At the PBEsol on r2SCAN+rVV10 geometries level, a free-standing (0001) film of 6 cation layers cut from hexagonal (P-3m1) La2O3 (indexed on a 3.9 × 3.9 × 6.1 Å cell, 2×2 cell, bare, doped with 1 Lu for La per 53 Å² cell, dopants in the second cation layer) (remark: not checked against measurements) shows a solution energy (taking up bixbyite Lu2O3 and giving off hexagonal La2O3) of 0.455 eV per Lu and a vacuum-level offset of the doped film minus that of the undoped film (dopant-side face relative to the opposite face) of 0.05 eV.
According to PBEsol ΔSCF on r2SCAN+rVV10 geometries, an O atom (bonded to H and C, and to Zn of the surface; donating an H bond to S) of intact adsorbed EtOH on bare zinc-blende ZnS(110) (coverage 0.82 per nm²) (remark: not checked against measurements) has an O 1s core-level binding-energy shift from O bonded to H and C in ethanol vapor of -0.19 eV.
According to LDA, Bi-substituted rutile TiO₂ with interstitial hydrogen (16-f.u. supercell, 1 Bi_Ti, 1 H_i) (lowest arrangement found, stress-free, space group P1, the ideal rutile cell's axes a ≤ b, single domain at 0 K and fixed strain) (remark: the same calculation in r2SCAN+rVV10 missed its lab check; the rutile cell can't hold a distortion that may lower it; functionals disagree on how polar it is; the cell is polar, so this may be a frozen ferroelectric's response; undoped rutile TiO2 comes out much too soft) has an average total (electronic + ionic) dielectric constant of 216, a total (electronic + ionic) dielectric constant along a of 156, a b-axis static k value of 204 and a static k value in the c direction of 287.
At the transition-state theory on ωB97M-V//r2SCAN+rVV10 level, the etch step CHF3(g) → CHF2 (on 1 O) + F (on 1 Ga), with the surface's O-Ga parted (CHF3 breaking its C-F bond) on adsorbate-free amorphous InGaZnO₄ (1.16 nm² cell) (remark: not checked against measurements; a lower path may exist; one patch of a glass that a learned potential made) shows a base-10 logarithm of the forward rate per unoccupied site in s⁻¹, from the gas at 1 Torr, 250 °C of -11.5, a base-10 logarithm of the forward rate per unoccupied site in s⁻¹, from the gas at 1 Torr, 600 °C of -5.7, a log10 k_ads→TS (s⁻¹) at 25 °C, adsorbed state as reactant of -22.8, a log10 k_ads→TS (s⁻¹) at 250 °C, adsorbed state as reactant of -7.5 and a log10 k_ads→TS (s⁻¹) at 600 °C, adsorbed state as reactant of 0.8.
According to PBEsol ΔSCF on r2SCAN+rVV10 geometries, a Cl atom (bonded to Si of the surface) of reacted Cl2 (split into Cl (on Ge) and Cl (on Si)) on Si₀.₅Ge₀.₅(100) with every Si–Ge dimer saturated by OH (on Si) and H (on Ge), adjacent dimers in a row oppositely oriented (coverage 0.82 per nm²) (remark: one random arrangement of the alloy; other products may be lower) has a Cl 2p3/2 BE (vs. E_vac of the adsorbate-free surface, one-point calibration to experiment) of 203.62 eV.
At the PBE0-D3(BJ)//ωB97X-D3(BJ) level, the gas-phase dissociative electron attachment e⁻ + GaCl2(iPr-amd) → GaCl(iPr-amd) + Cl⁻ (iPr-amd: N,N'-diisopropylacetamidinato) (remark: not checked against measurements) shows a thermodynamic threshold (T = 0 K) of 0.99 eV.
According to r2SCAN, the V_Si–Fᵢ center in 4H-SiC (P6₃mc) (4H polytype, charge -3, Cs symmetry, local vibrational mode: the only one, mainly a stretch of C-F) (remark: may lie within the host's longitudinal optical band) has a ¹²C→¹³C isotope shift of the harmonic frequency for one C atom 1.41 Å from the defect's F of -23.4 cm⁻¹.
At the r2SCAN level, Ca on Mo's site in Mo (Im-3m) shows a Ca Bader charge of 1.05 e, a Ca magnetic moment of 0 μ_B, an Ω_rel of 5.8 Å³ and a nearest Ca–Mo separation of 2.81 Å.
At the transition-state theory with Eckart tunneling on ωB97M-V//ωB97X-D3(BJ) level, the gas-phase reaction of Ir(CH₂CHCH₂)(CO)₂ with CH₃CH₂I giving the oxidative-addition product Ir(CH₂CHCH₂)(C₂H₅)I(CO)₂ (remark: this method missed its lab check on rates; may be far slower at low pressure; backside and radical paths weren't searched) shows a log10 rate constant (cm3 molecule-1 s-1, 100 °C, high-P limit) of -35.2, a log10 rate constant (cm3 molecule-1 s-1, 200 °C, high-P limit) of -31.0, a log10 rate constant (cm3 molecule-1 s-1, 300 °C, high-P limit) of -28.2 and a log10 rate constant (cm3 molecule-1 s-1, 400 °C, high-P limit) of -26.3.
At the LAK on r2SCAN geometries level, an O atom (bonded to 1 Ga and 3 Zn; 2.83 Å from the defect) at an O vacancy (charge 0; the missing O was bonded to 1 Ga and 3 Zn; nearest metals Zn at 1.2 Å, Ga at 1.4 Å, Zn at 3.0 Å, Zn at 3.2 Å and Ga at 3.2 Å) in amorphous In-Ga-Zn-O (In:Ga:Zn = 1:3:2) (remark: such values missed their lab check; a learned potential made the glass; includes a lasting rearrangement of the glass) shows a ¹⁷O quadrupolar coupling constant C_Q of -2.37 MHz.
At the HSE06-D3(BJ)//r2SCAN+rVV10 with a ωB97M-V cluster correction level, the etch step (*Si)2(*SiCl)SiCl + Cl(g) → (*Si)(*SiCl)SiCl2 + *Si• (Cl• breaking the Si-Si back bond; biaxially strained by +2%) on Si(100)(2×1)-Cl, one Cl atop each dimer atom (1.23 nm² cell) (remark: not checked against measurements; without the halogen atom's spin-orbit coupling) shows an E_ads of the reactant prior to reaction (more negative = stronger binding) of -0.12 eV and a ΔE_rxn (separated reactants → product) of -1.49 eV.
At the ωB97X-D3(BJ) level, the transition state of the gas-phase silylation Rh(hfac)(CO)2 + SiH2Cl2 → Rh(SiHCl2)(CO)2 + Hhfac (singlet path, step 2 of 2; Hhfac: hexafluoroacetylacetone (enol), hfac: hexafluoroacetylacetonate) shows an imag. freq. (abs. value) of 88 cm⁻¹, an internuclear distance R(Rh–H) of the additional bond between the two reactant fragments of 1.51 Å, a Rh-H Mayer bond order (extra bond between the reactants) of 0.82 and a Hirshfeld partial charge summed over the first reactant's atoms of 0.05 e.
At the one-shot HSE06 on r2SCAN+rVV10 orbitals and geometries level, a free-standing (001) film of 6 cation layers cut from monoclinic (P21/c) Hf0.5Zr0.5O2 (Hf and Zr in alternate planes, 2×1 cell, bare, doped with 2 La for Hf and 1 O vacancy per 53 Å² cell, dopants in the second cation layer at the face with the lower vacuum level before doping) (remark: the same calculation in r2SCAN+rVV10 missed its lab check; the doped film is only metastable) shows a segregation energy relative to the film center (negative if favorable) of 0.083 eV per La.
According to r2SCAN ΔSCF on r2SCAN+rVV10 geometries, a C atom (bonded to 3 H and C) of intact adsorbed HNEtMe on (2×2)-O/Ru(0001) (0.25 ML, hcp hollow) (coverage 0.99 per nm²) (remark: not checked against measurements; the hole is probably overscreened in this small cell) has a core-level C 1s binding-energy shift (relative to C bonded to 3 H and C in gaseous HNEtMe, after adding the adsorbate-free surface's work function) of -0.14 eV and a final-state (screening) part of the C 1s shift (relative to C bonded to 3 H and C in gaseous HNEtMe, after adding the adsorbate-free surface's work function) of -1.59 eV.
According to ωB97M-V//ωB97X-D3(BJ), W(NH₂)₃Br₂ + NH₃ → W(NH₂)₄Br + HBr (gas-phase protonolysis) (remark: this method missed its lab check on transition metals' reaction enthalpies; strong spin-orbit coupling is left out) has a ΔH of reaction at 298 K of 63.2 kJ/mol, a Gibbs free energy of reaction at 100 °C and 1 bar of 58.3 kJ/mol, a Gibbs free energy of reaction at 200 °C and 1 bar of 56.4 kJ/mol, a Gibbs free energy of reaction at 300 °C and 1 bar of 54.3 kJ/mol and a Gibbs free energy of reaction at 400 °C and 1 bar of 51.9 kJ/mol.
According to r2SCAN, a Zn atom (bonded to 4 O; 3.67 Å from the defect) at an O vacancy with one H 3.9 Å away (charge -1; as H on metal; the missing O was bonded to 4 Zn; the metals nearest to the vacant site are Zn at 1.6 Å, Zn at 1.8 Å, Zn at 1.9 Å, Zn at 2.1 Å and Zn at 2.9 Å) in non-crystalline Ga-Zn oxide of metal composition Ga:Zn = 1:2 (remark: such values missed their lab check; a learned potential made the glass; it may ionize in a larger cell; metals trap two of the electrons, and in HSE06 such forms are almost never as stable as charge +1) has a QCC C_Q for Zn-67 of 14.5 MHz and an EFG asymmetry parameter η of 0.52.